* one H sitting in an O vacancy of amorphous Sn-Zn oxide having Sn:Zn = 1:2: HISS (remark: a learned potential made the glass; not checked against measurements; some of its traps are shallow in r2SCAN, and may ionise in a larger cell) σ of ε(+1/-1) over sites 0.40 eV, std. dev. of ε(+1/-1) across sites, each charge state taken after any hop to lower energy 0.37 eV
* interstitial H in non-crystalline In-Sn oxide of metal ratio In:Sn = 9:1: HSE (remark: a learned potential made the glass; not checked against measurements; the RPA puts such levels lower in energy) site-to-site spread (1σ) in the (+1/-1) defect level with only the hydride included in charge state -1 0.18 eV
* substitutional F at the O site in a-InGaZnO with In:Ga:Zn = 10:1:1: HSE06 (relaxed in HSE06) (remark: a learned potential made the glass; not checked against measurements; some sites trap no further electrons; some of its traps are shallow in r2SCAN, and may ionise in a larger cell) σ of ε(+1/-1) over sites 0.39 eV
* an O vacancy holding one H in amorphous SnO2: HSE06 (relaxed in HSE06) (remark: a learned potential made the glass; not checked against measurements; the RPA puts such levels lower in energy; some of its traps are shallow in r2SCAN, and may ionise in a larger cell; at some sites another trap is over 1 eV lower) σ of ε(+1/-1) over sites 0.45 eV, std. dev. of ε(+1/-1) across sites, each charge state taken after any hop to lower energy 0.50 eV
* interstitial H in amorphous In-Sb oxide (In:Sb = 5:1): HSE (remark: a learned potential made the glass; not checked against measurements; the RPA puts such levels lower in energy) site-to-site spread (1σ) in the (+1/-1) defect level with only the hydride included in charge state -1 0.10 eV
* substitutional N at the O site in a-InGaZnO with In:Ga:Zn = 1:1:4: DD-PBE0 (remark: a learned potential made the glass; not checked against measurements, and a related check on crystals missed; a single hole may be bound too weakly) σ of ε(+1/0) over sites 0.44 eV, width (standard deviation) of the distribution over sites of VBM-referenced (+1/0) transition levels 0.42 eV
* interstitial H atom in amorphous InGaSnZnO of composition In:Ga:Sn:Zn = 2:1:1:2: HSE (remark: a learned potential made the glass; not checked against measurements; the RPA puts such levels lower in energy) site-to-site spread (1σ) in the (+1/-1) defect level with only the hydride included in charge state -1 0.16 eV
* Cl on O's site in amorphous In-Zn oxide (In:Zn = 1:1): r²SCAN (remark: a learned potential made the glass; not checked against measurements; some sites trap no further electrons; some of its traps are shallow in r2SCAN, and may ionise in a larger cell) σ of ε(+1/-1) over sites 0.23 eV
* H interstitial in 4:1:1 (In:Ga:Sn) amorphous In-Ga-Sn oxide: HSE06 (relaxed in HSE06) (remark: a learned potential made the glass; not checked against measurements; the RPA puts such levels lower in energy) site-to-site spread (1σ) in the (+1/-1) defect level with only the hydride included in charge state -1 0.25 eV
* H interstitial in 4:1:1 (In:Ga:Zn) amorphous In-Ga-Zn oxide: HSE (remark: a learned potential made the glass; not checked against measurements; the RPA puts such levels lower in energy; some of its traps are shallow in r2SCAN, and may ionise in a larger cell) std. dev. of ε(+1/-1) across sites, each charge state taken after any hop to lower energy 0.22 eV
* interstitial H in non-crystalline Sn-Zn oxide of metal ratio Sn:Zn = 1:1: r²SCAN (remark: a learned potential made the glass; not checked against measurements; the RPA puts such levels lower in energy) site-to-site spread (1σ) in the (+1/-1) defect level with only the hydride included in charge state -1 0.18 eV
* one Cl atom replacing one O atom in amorphous Ga-Zn oxide (Ga:Zn atomic ratio 2:1): HSE06 (relaxed in HSE06) (remark: a learned potential made the glass; not checked against measurements; some of its traps are shallow in r2SCAN, and may ionise in a larger cell) σ of ε(+1/-1) over sites 0.36 eV